We ran PBEsol0 on orthorhombic B4P2AsSb in No. 25 (-1% [001] uniaxial strain) and found that its calculated smallest direct gap is 2.099 eV.